Q: What does Meep, on r2SCAN with the gap of HSE06 give for orthorhombic Ca2O4Ti (Pbam)?
A: The wire-grid polarizer extinction ratio at 193 nm is 25.2 dB and the 193 nm transmittance as a wire-grid polarizer is 33 %.

Q: What does Meep, on r2SCAN give for tetragonal Al4Fe3Mn (I4/mmm)?
A: The wire-grid polarizer extinction ratio at 193 nm is 25.1 dB and the 193 nm transmittance as a wire-grid polarizer is 30 %.